Within DFT-LDA, aluminum replacing nickel (Al_Ni) in NiTi₄C₂ [Cmcm] (1 in 6) (remark: doubtful: it includes the strain energy of another functional's geometry) is found to have an energy of substitution of 0.6 eV.